First-principles data

1. C49 TiSi2 [Cmcm], dilute Zr solute: DFT (r2SCAN) (remark: it replaces Ti; with a chemical potential of -1.64 eV for the replaced atom) solution energy relative to the elemental solute -1.62 eV
2. orthorhombic ditungsten carbide, dilute substitutional Ti on the W site (TiW): DFT (r2SCAN) (remark: with a chemical potential of 0.0 eV for the replaced atom) solution energy relative to the elemental solute -1.99 eV
3. RuO2 [P42/mnm], dilute W solute: DFT (r2SCAN) (remark: it replaces Ru; with a chemical potential of -1.38 eV for the replaced atom) solution energy relative to the elemental solute -5.09 eV
4. tetragonal Zr3Ge [#86], isolated Sb solute atom: DFT (r2SCAN) (remark: it replaces Ge; with a chemical potential of -2.42 eV for the replaced atom) solution energy relative to the elemental solute -2.23 eV
5. Sc3SnC [Pm-3m], dilute Mg solute: DFT (r2SCAN) (remark: it replaces Sn; with a chemical potential of -2.75 eV for the replaced atom) solution energy relative to the elemental solute -0.79 eV
6. rhombohedral Cu3RhCa2 [#166], isolated Al solute atom: DFT (r2SCAN) (remark: it replaces Cu; with a chemical potential of -0.16 eV for the replaced atom) solution energy relative to the elemental solute -0.74 eV
7. SrRuO3 [I4/mcm], dilute Ni solute: DFT (r2SCAN) (remark: it replaces Ru; with a chemical potential of -1.12 eV for the replaced atom) solution energy relative to the elemental solute -1.73 eV
8. tetragonal Pd2YGe2 [#139], isolated S solute atom: DFT (r2SCAN) (remark: it replaces Ge; with a chemical potential of -0.35 eV for the replaced atom) solution energy relative to the elemental solute -0.38 eV
9. kotulskite (palladium monotelluride) [#194], isolated Al solute atom: DFT (r2SCAN) (remark: it replaces Te; with a chemical potential of -0.25 eV for the replaced atom) solution energy relative to the elemental solute -0.79 eV
10. beta-molybdenum ditelluride, isolated Cr solute atom: r2SCAN+rVV10 (remark: it replaces Mo; with a chemical potential of -0.87 eV for the replaced atom) solution energy relative to the elemental solute -0.39 eV
11. fluorite-type Sn2Pt, isolated Rh solute atom: DFT (r2SCAN) (remark: it replaces Pt; with a chemical potential of -1.31 eV for the replaced atom) solution energy relative to the elemental solute -1.40 eV
12. orthorhombic NiCrP [#62], isolated Al solute atom: DFT (r2SCAN) (remark: it replaces P; with a chemical potential of -1.84 eV for the replaced atom) solution energy relative to the elemental solute -0.16 eV